{"compound": "2D GeTe (monolayer, SnS prototype)", "system": "concerted switching of the whole cell at fixed lattice vectors, s the path length through all atomic coordinates", "method": "r2SCAN+rVV10", "remark": "not checked against measurements; the gap closes, so it's sensitive to the k-mesh", "total energy at path coordinate s = 0.08 Å referenced to the starting point [meV per 4-atom cell]": 9.8, "total energy at path coordinate s = 0.17 Å referenced to the starting point [meV per 4-atom cell]": 36.7, "total energy at path coordinate s = 0.25 Å referenced to the starting point [meV per 4-atom cell]": 62.8, "total energy at path coordinate s = 0.34 Å referenced to the starting point [meV per 4-atom cell]": 80.4, "total energy at path coordinate s = 0.45 Å referenced to the starting point [meV per 4-atom cell]": 85.5}